{"formula": "amorphous In-Zn oxide (In:Zn = 2:1)", "case": "O atom (bonded to 3 In and 1 Zn; 2.97 Å from the defect) at two interstitial H from a split H2 (charge 0; as one H on metal and a hydroxyl; the metals nearest to either H are Zn at 1.8 Å, In at 2.0 Å, Zn at 2.5 Å, In at 2.6 Å and In at 2.6 Å)", "xc": "r2SCAN meta-GGA", "remark": "not checked against measurements; a learned potential made the glass; with the core hole its sign may differ", "initial-state O 1s binding-energy shift (relative to its element's mean in the defect-free film) [eV]": 0.42, "initial-state O 1s binding-energy shift (relative to the same atom without the defect) [eV]": 0.14}
{"formula": "amorphous oxide of Ga and Zn in the atomic ratio 1:2", "case": "O atom (bonded to 1 Ga and 2 Zn; to 1 Ga and 3 Zn without the defect; 3.02 Å from the defect) at an O vacancy holding one H (charge -1; as H on metal; the missing O was bonded to 1 Ga and 3 Zn; nearest metals Zn at 1.8 Å, Zn at 1.9 Å, Zn at 1.9 Å, Ga at 2.3 Å and Zn at 3.2 Å)", "xc": "r2SCAN meta-GGA", "remark": "not checked against measurements; a learned potential made the glass; metals trap two of the electrons, and in HSE06 such forms are almost never as stable as charge +1; without the cell's charged background, about 0.2 eV higher per unit of positive charge; with the core hole its sign may differ", "initial-state O 1s binding-energy shift (relative to its element's mean in the defect-free film) [eV]": -0.07, "initial-state O 1s binding-energy shift (relative to the same atom without the defect) [eV]": -0.22}
{"formula": "amorphous oxide with a metal composition of In:Ga:Zn = 1:3:6", "case": "O atom (bonded to 1 In, 1 Ga and 2 Zn; to 1 In, 2 Ga and 1 Zn without the defect; 3.92 Å from the defect) at interstitial H (charge +1; as a hydroxyl; nearest metals Zn at 2.4 Å, Zn at 2.4 Å, Zn at 2.5 Å, In at 2.8 Å and Ga at 2.8 Å)", "xc": "r2SCAN meta-GGA", "remark": "not checked against measurements; a learned potential made the glass; includes a lasting rearrangement of the glass; without the cell's charged background, about 0.2 eV higher per unit of positive charge; with the core hole its sign may differ", "initial-state O 1s binding-energy shift (relative to its element's mean in the defect-free film) [eV]": -0.08, "initial-state O 1s binding-energy shift (relative to the same atom without the defect) [eV]": 0.35}
{"formula": "amorphous oxide of In and Ga in the atomic ratio 1:5", "case": "O atom (of a hydroxyl; neighbours Ga at 2.02 Å (which has 5 O), Ga at 2.15 Å (5 O), In at 2.32 Å (6 O); H at 0.991 Å; 0.99 Å from the defect) at interstitial H (charge +1; as a hydroxyl; nearest metals Ga at 2.5 Å, Ga at 2.6 Å, In at 2.8 Å, Ga at 2.8 Å and Ga at 2.8 Å)", "xc": "r2SCAN meta-GGA", "remark": "not checked against measurements; a learned potential made the glass; includes a lasting rearrangement of the glass; without the cell's charged background, about 0.2 eV higher per unit of positive charge; with the core hole its sign may differ", "initial-state O 1s binding-energy shift (relative to its element's mean in the defect-free film) [eV]": 0.93, "initial-state O 1s binding-energy shift (relative to the same atom without the defect) [eV]": 0.98}
{"formula": "amorphous oxide of Ga and Zn in the atomic ratio 5:1", "case": "O atom (neighbours Ga at 1.83 Å (which has 4 O), Ga at 1.87 Å (5 O), Ga at 1.93 Å (5 O); 2.48 Å from the defect) at an O vacancy holding two H (charge 0; as two H on metals; the missing O was bonded to 3 Ga; nearest metals Ga at 1.9 Å, Ga at 2.1 Å, Ga at 2.6 Å, Ga at 3.0 Å and Ga at 3.4 Å)", "xc": "r2SCAN meta-GGA", "remark": "not checked against measurements; a learned potential made the glass; with the core hole its sign may differ", "initial-state O 1s binding-energy shift (relative to its element's mean in the defect-free film) [eV]": -0.10, "initial-state O 1s binding-energy shift (relative to the same atom without the defect) [eV]": 0.35}
{"formula": "amorphous Ga2O3", "case": "O atom (bonded to 3 Ga; 2.92 Å from the defect) (the lower in shift of 2 such) at an O vacancy holding two H (charge +2; as one H on metal and a hydroxyl; the missing O was bonded to 3 Ga; nearest metals Ga at 1.8 Å, Ga at 1.9 Å, Ga at 2.3 Å, Ga at 3.0 Å and Ga at 3.7 Å)", "xc": "r2SCAN meta-GGA", "remark": "not checked against measurements; a learned potential made the glass; without the cell's charged background, about 0.2 eV higher per unit of positive charge; with the core hole its sign may differ", "initial-state O 1s binding-energy shift (relative to its element's mean in the defect-free film) [eV]": 0.45, "initial-state O 1s binding-energy shift (relative to the same atom without the defect) [eV]": 0.03}
{"formula": "amorphous oxide of In and Zn in the atomic ratio 1:1", "case": "O atom (bonded to 1 In and 3 Zn; 3.43 Å from the defect) at an O vacancy (charge 0; the missing O was bonded to 1 In and 2 Zn; nearest metals In at 1.2 Å, Zn at 1.8 Å, Zn at 1.8 Å, In at 3.4 Å and Zn at 3.5 Å)", "xc": "r2SCAN meta-GGA", "remark": "not checked against measurements; a learned potential made the glass; with the core hole its sign may differ", "initial-state O 1s binding-energy shift (relative to its element's mean in the defect-free film) [eV]": -0.15, "initial-state O 1s binding-energy shift (relative to the same atom without the defect) [eV]": 0.21}
{"formula": "amorphous oxide with a metal composition of In:Ga:Zn = 1:2:1", "case": "O atom (bonded to 2 Ga and 1 Zn; 3.86 Å from the defect) at an O vacancy holding one H (charge -1; as H on metal; the missing O was bonded to 1 In and 2 Zn; nearest metals Zn at 1.7 Å, Zn at 1.9 Å, In at 2.3 Å, Ga at 3.3 Å and Ga at 3.7 Å)", "xc": "r2SCAN meta-GGA", "remark": "not checked against measurements; a learned potential made the glass; metals trap two of the electrons, and in HSE06 such forms are almost never as stable as charge +1; without the cell's charged background, about 0.2 eV higher per unit of positive charge; with the core hole its sign may differ", "initial-state O 1s binding-energy shift (relative to its element's mean in the defect-free film) [eV]": 0.06, "initial-state O 1s binding-energy shift (relative to the same atom without the defect) [eV]": -0.06}
{"formula": "amorphous oxide of In and Ga in the atomic ratio 3:1", "case": "O atom (bonded to 3 In; 3.00 Å from the defect) at an O vacancy with one H 3.7 Å away (charge -1; as H on metal; the missing O was bonded to 2 In and 1 Ga; the metals nearest to the vacant site are In at 2.0 Å, In at 2.0 Å, In at 3.4 Å, In at 3.4 Å and In at 3.5 Å)", "xc": "r2SCAN meta-GGA", "remark": "not checked against measurements; a learned potential made the glass; metals trap two of the electrons, and in HSE06 such forms are almost never as stable as charge +1; without the cell's charged background, about 0.2 eV higher per unit of positive charge; with the core hole its sign may differ", "initial-state O 1s binding-energy shift (relative to its element's mean in the defect-free film) [eV]": -0.12, "initial-state O 1s binding-energy shift (relative to the same atom without the defect) [eV]": -0.02}
{"formula": "amorphous oxide with a metal composition of In:Ga:Zn = 1:3:2", "case": "O atom (bonded to 2 Ga and 1 Zn; 3.53 Å from the defect) at interstitial H (charge -1; as H on metal; nearest metals Ga at 1.6 Å, Zn at 2.3 Å, Zn at 2.4 Å, Ga at 2.7 Å and Zn at 3.1 Å)", "xc": "r2SCAN meta-GGA", "remark": "not checked against measurements; a learned potential made the glass; usually not the lowest form at this charge; without the cell's charged background, about 0.2 eV higher per unit of positive charge; with the core hole its sign may differ", "initial-state O 1s binding-energy shift (relative to its element's mean in the defect-free film) [eV]": 0.94, "initial-state O 1s binding-energy shift (relative to the same atom without the defect) [eV]": 0.10}
{"formula": "amorphous oxide with a metal composition of In:Ga:Zn = 3:2:1", "case": "O atom (bonded to 2 Ga and 1 Zn; 3.35 Å from the defect) at interstitial H (charge -1; as a hydroxyl; nearest metals Ga at 2.6 Å, In at 2.7 Å, In at 2.8 Å, In at 3.0 Å and In at 3.4 Å)", "xc": "r2SCAN meta-GGA", "remark": "not checked against measurements; a learned potential made the glass; it may ionize in a larger cell; metals trap two of the electrons, and in HSE06 such forms are almost never as stable as charge +1; without the cell's charged background, about 0.2 eV higher per unit of positive charge; with the core hole its sign may differ", "initial-state O 1s binding-energy shift (relative to its element's mean in the defect-free film) [eV]": -0.04, "initial-state O 1s binding-energy shift (relative to the same atom without the defect) [eV]": -0.01}
{"formula": "amorphous oxide of In and Zn in the atomic ratio 1:5", "case": "O atom (bonded to 1 In and 3 Zn; 3.21 Å from the defect) at an O vacancy holding one H (charge +1; as H on metal; the missing O was bonded to 4 Zn; nearest metals Zn at 1.9 Å, Zn at 2.0 Å, Zn at 2.2 Å, Zn at 2.3 Å and Zn at 2.7 Å)", "xc": "r2SCAN meta-GGA", "remark": "not checked against measurements; a learned potential made the glass; without the cell's charged background, about 0.2 eV higher per unit of positive charge; with the core hole its sign may differ", "initial-state O 1s binding-energy shift (relative to its element's mean in the defect-free film) [eV]": 0.05, "initial-state O 1s binding-energy shift (relative to the same atom without the defect) [eV]": 0.01}
{"formula": "amorphous In-Ga oxide (In:Ga = 2:1)", "case": "O atom (bonded to 3 In; 3.47 Å from the defect) at an O vacancy (charge +2; the missing O was bonded to 4 In; nearest metals In at 2.1 Å, In at 2.2 Å, In at 2.4 Å, In at 2.7 Å and In at 3.2 Å)", "xc": "r2SCAN meta-GGA", "remark": "not checked against measurements; a learned potential made the glass; without the cell's charged background, about 0.2 eV higher per unit of positive charge; with the core hole its sign may differ", "initial-state O 1s binding-energy shift (relative to its element's mean in the defect-free film) [eV]": -0.62, "initial-state O 1s binding-energy shift (relative to the same atom without the defect) [eV]": 0.07}
{"formula": "amorphous oxide of Ga and Zn in the atomic ratio 2:1", "case": "O atom (bonded to 1 Ga and 2 Zn; 3.95 Å from the defect) at interstitial H (charge +1; as a hydroxyl; nearest metals Ga at 2.3 Å, Zn at 2.6 Å, Zn at 2.6 Å, Ga at 3.1 Å and Zn at 3.1 Å)", "xc": "r2SCAN meta-GGA", "remark": "not checked against measurements; a learned potential made the glass; without the cell's charged background, about 0.2 eV higher per unit of positive charge; with the core hole its sign may differ", "initial-state O 1s binding-energy shift (relative to its element's mean in the defect-free film) [eV]": -0.08, "initial-state O 1s binding-energy shift (relative to the same atom without the defect) [eV]": 0.35}
{"formula": "amorphous In-Ga-Zn oxide (In:Ga:Zn = 4:1:1)", "case": "O atom (bonded to 3 In; 3.99 Å from the defect) at interstitial H (charge -1; as a hydroxyl; nearest metals In at 2.4 Å, Ga at 2.5 Å, In at 2.5 Å, In at 2.6 Å and Zn at 2.7 Å)", "xc": "r2SCAN meta-GGA", "remark": "not checked against measurements; a learned potential made the glass; it may ionize in a larger cell; metals trap two of the electrons, and in HSE06 such forms are almost never as stable as charge +1; includes a lasting rearrangement of the glass; without the cell's charged background, about 0.2 eV higher per unit of positive charge; with the core hole its sign may differ", "initial-state O 1s binding-energy shift (relative to its element's mean in the defect-free film) [eV]": 0.17, "initial-state O 1s binding-energy shift (relative to the same atom without the defect) [eV]": 0.25}
{"formula": "amorphous oxide with a metal composition of In:Ga:Zn = 2:1:3", "case": "O atom (bonded to 1 Ga and 2 Zn; 3.70 Å from the defect) at an O vacancy holding one H (charge -1; as H on metal; the missing O was bonded to 1 In, 1 Ga and 1 Zn; nearest metals Zn at 1.7 Å, Ga at 1.7 Å, In at 2.3 Å, In at 2.8 Å and Zn at 3.2 Å)", "xc": "r2SCAN meta-GGA", "remark": "not checked against measurements; a learned potential made the glass; it may ionize in a larger cell; metals trap two of the electrons, and in HSE06 such forms are almost never as stable as charge +1; without the cell's charged background, about 0.2 eV higher per unit of positive charge; with the core hole its sign may differ", "initial-state O 1s binding-energy shift (relative to its element's mean in the defect-free film) [eV]": -0.28, "initial-state O 1s binding-energy shift (relative to the same atom without the defect) [eV]": -0.06}
{"formula": "amorphous oxide with a metal composition of In:Ga:Zn = 10:1:1", "case": "O atom (bonded to 3 In; 3.87 Å from the defect) at interstitial H (charge +1; as a hydroxyl; nearest metals In at 2.7 Å, In at 2.7 Å, In at 2.9 Å, Zn at 3.1 Å and In at 3.1 Å)", "xc": "r2SCAN meta-GGA", "remark": "not checked against measurements; a learned potential made the glass; without the cell's charged background, about 0.2 eV higher per unit of positive charge; with the core hole its sign may differ", "initial-state O 1s binding-energy shift (relative to its element's mean in the defect-free film) [eV]": 0.05, "initial-state O 1s binding-energy shift (relative to the same atom without the defect) [eV]": 0.21}
{"formula": "amorphous InGaZnO4 with a low mass density of 5.24 g cm⁻³", "case": "O atom (bonded to 3 Ga; 3.45 Å from the defect) at an O vacancy holding one H (charge -1; as H on metal; the missing O was bonded to 2 In and 1 Zn; nearest metals In at 1.5 Å, In at 1.8 Å, Zn at 2.1 Å, Ga at 3.3 Å and Zn at 3.5 Å)", "xc": "r2SCAN meta-GGA", "remark": "not checked against measurements; a learned potential made the glass; it may ionize in a larger cell; metals trap two of the electrons, and in HSE06 such forms are almost never as stable as charge +1; without the cell's charged background, about 0.2 eV higher per unit of positive charge; with the core hole its sign may differ", "initial-state O 1s binding-energy shift (relative to its element's mean in the defect-free film) [eV]": 0.00, "initial-state O 1s binding-energy shift (relative to the same atom without the defect) [eV]": -0.25}
{"formula": "amorphous oxide with a metal composition of In:Ga:Zn = 3:1:1", "case": "O atom (bonded to 4 In; to 3 In without the defect; 2.96 Å from the defect) at an O vacancy (charge 0; the missing O was bonded to 2 In and 2 Zn; nearest metals In at 1.6 Å, In at 1.8 Å, Zn at 2.3 Å, Zn at 2.5 Å and Zn at 3.2 Å)", "xc": "r2SCAN meta-GGA", "remark": "not checked against measurements; a learned potential made the glass; includes a lasting rearrangement of the glass; with the core hole its sign may differ", "initial-state O 1s binding-energy shift (relative to its element's mean in the defect-free film) [eV]": 0.52, "initial-state O 1s binding-energy shift (relative to the same atom without the defect) [eV]": 0.21}
{"formula": "amorphous In-Ga-Zn oxide (In:Ga:Zn = 1:4:1)", "case": "O atom (neighbours Ga at 1.80 Å (which has 4 O), Ga at 1.85 Å (4 O), In at 2.31 Å (6 O)), defect-free, quenched sample 6", "xc": "r2SCAN meta-GGA", "remark": "not checked against measurements; a learned potential made the glass", "initial-state O 1s binding-energy shift (relative to its element's mean in the defect-free film) [eV]": -0.11}
{"formula": "amorphous oxide of In and Zn in the atomic ratio 5:1", "case": "O atom (bonded to 2 In and 2 Zn; 3.35 Å from the defect) at an O vacancy (charge 0; the missing O was bonded to 2 In and 2 Zn; nearest metals In at 1.6 Å, Zn at 1.9 Å, In at 2.2 Å, Zn at 2.7 Å and In at 3.8 Å)", "xc": "r2SCAN meta-GGA", "remark": "not checked against measurements; a learned potential made the glass; it may ionize in a larger cell; with the core hole its sign may differ", "initial-state O 1s binding-energy shift (relative to its element's mean in the defect-free film) [eV]": 0.71, "initial-state O 1s binding-energy shift (relative to the same atom without the defect) [eV]": 0.12}
{"formula": "amorphous oxide of In and Ga in the atomic ratio 1:2", "case": "O atom (bonded to 3 Ga; 2.83 Å from the defect) at an O vacancy holding two H (charge 0; as two H on metals; the missing O was bonded to 3 Ga; nearest metals Ga at 1.9 Å, Ga at 2.3 Å, Ga at 2.7 Å, Ga at 3.0 Å and Ga at 3.3 Å)", "xc": "r2SCAN meta-GGA", "remark": "not checked against measurements; a learned potential made the glass; includes a lasting rearrangement of the glass; with the core hole its sign may differ", "initial-state O 1s binding-energy shift (relative to its element's mean in the defect-free film) [eV]": 0.34, "initial-state O 1s binding-energy shift (relative to the same atom without the defect) [eV]": 0.13}
{"formula": "amorphous oxide of In and Ga in the atomic ratio 1:1", "case": "O atom (bonded to 2 In and 1 Ga; 3.48 Å from the defect) at an O vacancy (charge 0; the missing O was bonded to 1 In and 2 Ga; nearest metals Ga at 1.5 Å, In at 1.6 Å, Ga at 2.6 Å, Ga at 3.3 Å and In at 3.4 Å)", "xc": "r2SCAN meta-GGA", "remark": "not checked against measurements; a learned potential made the glass; with the core hole its sign may differ", "initial-state O 1s binding-energy shift (relative to its element's mean in the defect-free film) [eV]": 0.29, "initial-state O 1s binding-energy shift (relative to the same atom without the defect) [eV]": -0.24}
{"formula": "amorphous oxide of In and Zn in the atomic ratio 1:2", "case": "O atom (bonded to 2 In and 2 Zn; to 3 In and 1 Zn without the defect; 2.52 Å from the defect) at interstitial H (charge +1; as a hydroxyl; nearest metals Zn at 2.3 Å, Zn at 2.4 Å, In at 2.5 Å, Zn at 2.5 Å and Zn at 2.6 Å)", "xc": "r2SCAN meta-GGA", "remark": "not checked against measurements; a learned potential made the glass; without the cell's charged background, about 0.2 eV higher per unit of positive charge; with the core hole its sign may differ", "initial-state O 1s binding-energy shift (relative to its element's mean in the defect-free film) [eV]": -0.61, "initial-state O 1s binding-energy shift (relative to the same atom without the defect) [eV]": -0.10}